DFT results

Within MACE-MPA-0 (machine-learned potential), In substituting for Hg in AgCuHgGeSe4 (I-4) (1 in 4) is found to have a substitution energy of -0.53 eV. Ga_Si in Zr₂MoSi₂ (zirconium molybdenum silicide) (No. 127) (1 in 12) was studied in PET-OMat-S (machine-learned potential), where its substitution energy equals 0.80 eV. Mn substituting for Fe in rhombohedral BiFeO3 (R3c) (1 in 6) was studied in DFT (PBEsol), where its substitution energy equals -0.93 eV. Within r2SCAN meta-GGA, In substituting for Cd (next to 2 S, 1 Se and 1 Te) in Cd6S4SeTe (P1) (1 in 12) is found to have a substitution energy of 0.93 eV. S_Te (site 2 of 3) in a sheet of Ta₂Te₃ (tantalum telluride) (1 in 18) was studied in HSE06 hybrid DFT, where its substitution energy equals -0.95 eV. Within PET-OMat-S (machine-learned potential), Cu substituting for Pd (site 2 of 2) in Pd2P2O7 (C2/c) (1 in 8) is found to have a substitution energy of -0.76 eV. Within HSE06 hybrid DFT, Mg_Ti in intermetallic TiV₃ (No. 225) (1 in 8) is found to have a substitution energy of 0.96 eV. Ni_Ga in MAX-phase V₂GaC (1 in 8) was studied in r2SCAN+rVV10, where its substitution energy equals 1.00 eV. Pb_In in indium orthoarsenate (No. 63) (1 in 8) was studied in MS-PBEl (remark: doubtful: it includes the strain energy of another functional's geometry), where its substitution energy equals 2.30 eV. Within r2SCAN meta-GGA, Ge_Al (site 4 of 6) in Al₃As₂Sb (No. 1) (1 in 12) is found to have a substitution energy of 1.61 eV. As_Se in ordered Mg₀.₅Cd₀.₅Se (No. 115) (1 in 16) was studied in HSE06 hybrid DFT, where its substitution energy equals 2.75 eV. Zn_Al in Ca₂AlO₄ (calcium aluminum oxide) (No. 139) (1 in 5) was studied in SevenNet-l3i5 (machine-learned potential), where its substitution energy equals 6.24 eV.